ωB97M-V/C-PCM//B3LYP-D4 gives the aqueous cleavage of the Si-Si bond of SiH2(SiH3)-SiH3 (a cluster model of silicon) by HF (no further explicit waters, etchant at 1 mol/L, direct path with no adduct) (remark: this method missed its lab check; the change with temperature is unreliable) a base-10 logarithm of the per-bond Eyring rate in s⁻¹ at 80 °C and an etchant concentration of 1 mol L⁻¹ of -16.3.

LC-ωPBE-D3(BJ)/SMD//B3LYP-D4 gives the aqueous cleavage of the Si-Cl bond of Si(OSiH3)3-Cl (a cluster model of SiO2 with leftover Cl) by water (in neat water with 3 additional explicit waters, direct route without adduct formation) (remark: this method missed its lab check; the change with temperature is unreliable) a log10(k_Eyring/s⁻¹) per bond at 80 °C in pure water of 4.0 and a log10(k_Eyring/s⁻¹) per bond at 160 °C in pure water of 4.2.